Q: What does DFT (r2SCAN) give for tetragonal Ni₄LaGe₂ (space group No. 140)?
A: The field gradient Vzz (La) is 19.9 ×10²¹ V/m², the field gradient's asymmetry (La) is 0.00, the quadrupole coupling size (La) is 99.3 MHz, the highest NQR line (La) is 21.3 MHz, the field gradient Vzz (Ni) is -2.53 ×10²¹ V/m² and the field gradient's asymmetry (Ni) is 0.33.

Q: What does DFT (r2SCAN) give for tetragonal CoMnScC₂ (space group No. 119)?
A: The wavelength (dip in reflectance) is 430 nm and the reflectance (dip in reflectance) is 36 %.

Task: estimate the DFT (r2SCAN) result for MgRu2Sb2 (space group I4/mmm).
Answer: quadrupole coupling size (Ru) 4.53 MHz, highest NQR line (Ru) 1.36 MHz, field gradient Vzz (Sb) 8.58 ×10²¹ V/m², field gradient's asymmetry (Sb) 0.00, quadrupole coupling size (Sb) 113 MHz and highest NQR line (Sb) 33.8 MHz

Task: estimate the DFT (r2SCAN) result for monoclinic Sn₂Ag₃La₂ (space group No. 12).
Answer: electrons per atom (filled shells, Sn 5s) 1.5, band centre from the Fermi level (filled shells, Sn 5s) -7.34 eV, electrons per atom (filled shells, Sn 5p) 3.1 and band centre from the Fermi level (filled shells, Sn 5p) -2.15 eV